First-principles data

compound & space group & case & functional & result \\
\hline
m-HfO2 & - & interstitial boron, charge state -1, C1 symmetry & r²SCAN & boron–oxygen bond distance in the defect center 1.404 Å; net μ_spin 0 μB \\
4H-SiC & P63mc & B on C's site next to interstitial O, 4H polytype, charge +1, Cs symmetry & PBEsol at r²SCAN's lattice & boron–oxygen bond distance in the defect center 1.386 Å \\